We ran r²SCAN+rVV10 on the band of the Si-O stretch of O bonded to Mo and Si (mixed with the Mo-O stretch of O bonded to Mo and Si; one mode per cell) at the reacting site after the step O-MoCl3(OH)* + H2O → O-MoCl2(OH)2* + HCl (earlier: MoCl5 binds at O-H and loses Cl as HCl, then H2O replaces the grafted group's Cl with OH, releasing HCl) on alpha-cristobalite SiO2 (101) surface carrying 4.9 × 10¹⁴ single silanols/cm² (1.6 nm² supercell) (remark: the product may have lower forms) and found that its mean length of the bonds involved in the stretch is 1.655 Å, its longitudinal Cartesian force constant between the bonded atoms is 16.9 eV/Å² and its weight of the assigned motion in the band is 54 %.